According to RPBE, Cl at the Σ13 (510)[001] symmetric tilt grain boundary in bcc Mo (1 solute atom per 0.76 nm²) (remark: the same calculation in r2SCAN missed its lab check) has a segregation energy at the most stable site, relative to a substitutional site in bulk Mo (negative = favorable segregation) of -2.27 eV.